compound	symmetry	system	method	remark	result
KNO2	C2	-	r²SCAN	-	bulk modulus 20 GPa
rock-salt hafnium(III) nitride	No. 225	-2.4% uniaxial strain along [111]	HISS+SOC	-	density of states within about 0.2 eV of the Fermi level 0.237 states/eV per atom; mean Fermi velocity 13.15 10⁵ m/s; energy relative to the unstrained cell 7.871 meV/atom; uniaxial stress, positive in tension -9.285 GPa
Mg2Si2AsP3	C2	-	GGA-PBEsol	-	hole mass (harmonic mean over directions) 0.310 m_e; shear modulus (Hill average) 30.52 GPa; Young's modulus (Hill average) 80.23 GPa; highest zone-centre vibration of the computed cell 474.1 cm⁻¹; energy of mixing from MgSiP2 and MgSiAs2 in the I-42d structure 2.317 meV/atom; Poisson's ratio (Hill average) 0.315
Y2Sc2CSb2	No. 139	-	rVV10	-	formation energy -0.9 eV per atom
Pt7Sn	No. 225	-	HSE06	-	theoretical band gap 0.0 eV
BaMgS2O8	No. 148	-	MACE-MPA-0 (machine-learned potential)	-	volume 13 Å³ per atom
Na5H4Cl	No. 71	-	HSE06	without LO-TO splitting	highest zone-center phonon 857 cm⁻¹
MgCdPb2N4	No. 82	-	HSEsol+SOC	-	theoretical smallest direct gap 0.169 eV